First-principles data

When RuAu4 (R-3m) (-0.75% biaxial strain in the (0001) plane) is calculated with PBE, the volume is 17.0 Å³/atom.
We ran LDA on 3R-MoSe2 (R3m) (ε_biax = +0.75% in the (0001) plane) and found that its volume is 19.5 Å³/atom.
When KSc2CuO4 (C2/m) is calculated with PET-MAD-S 1.6 (machine-learned potential), the volume is 14.3 Å³/atom.
When GaBP2 (R3m) (+0.8% biaxial strain in the (0001) plane) is calculated with PET-OMat-S (machine-learned potential), the volume is 16.3 Å³/atom.
We ran r2SCAN on La3Mg (Pm-3m) and found that its volume is 33.9 Å³/atom.
We ran PET-OMat-S (machine-learned potential) on Ga4N (Pm-3m) and found that its volume is 16.9 Å³/atom.
When Hf3ZrSi4S4 (I4mm) (-1.6% biaxial strain in the (100) plane) is calculated with CHGNet 0.3.0+D3(BJ) (machine-learned potential), the volume is 16.2 Å³/atom.
When Zr2TiVC4 (Pmmm) is calculated with PBE, the volume is 11.4 Å³/atom.
When ordered InP0.2As0.4Sb0.4 (R3m) (2 GPa) is calculated with SevenNet-0 (machine-learned potential), the volume is 30.2 Å³/atom.
We ran PBE on ordered HgS0.75Se0.25 (R-3m) (1.5 GPa) and found that its volume is 21.9 Å³/atom.
We ran r2SCAN on Na4MnN2S (P4/mmm) (1.5 GPa) and found that its volume is 14.7 Å³/atom.
When AgCuO (Cmcm) (+3% biaxial strain in the (100) plane) is calculated with PBEsol, the volume is 13.7 Å³/atom.
When InGaAlAs3 (P3m1) is calculated with GFN1-xTB (tight binding), the volume is 23.6 Å³/atom.
We ran PBEsol on VNbO4 (I-4m2) (ε_biax = +1% in the (001) plane) and found that its volume is 11.9 Å³/atom.
We ran LDA on Cd2Si2As3I3 (Cm) and found that its volume is 25.3 Å³/atom.
We ran PBEsol on Sr5Bi3 (P63/mcm) (+0.75% uniaxial strain along [1-100]) and found that its volume is 37.4 Å³/atom.
We ran PET-OMAD-S (machine-learned potential) on ordered Sc0.5Al0.5N (P3m1) and found that its volume is 12.2 Å³/atom.
When Ru4SiPb (P-6m2) is calculated with PBE, the volume is 15.4 Å³/atom.
We ran PBEsol on AgIn (Pm) (ε_biax = -0.8% in the (001) plane) (remark: doubtful: the cells may differ in a second way, such as a distortion that only some of them made, so their differences needn't come from the stated change) and found that its volume is 20.2 Å³/atom.
When Ga4NP2As (Amm2) (8 GPa) is calculated with GFN1-xTB (tight binding), the volume is 18.6 Å³/atom.
We ran PET-MAD-S 1.6 (machine-learned potential) on Ge3Si2C7 (Cm) (+2.4% biaxial strain in the (100) plane) and found that its volume is 11.4 Å³/atom.
When IrAl3 (Pmm2) is calculated with BLYP, the volume is 15.3 Å³/atom.
We ran r2SCAN on Ta2NbVO10 (Pm) and found that its volume is 13.4 Å³/atom.
We ran PBE on ordered CsNiCl1.5I1.5 (Cm) ([001] axis strained uniaxially by -0.5%) and found that its volume is 34.9 Å³/atom.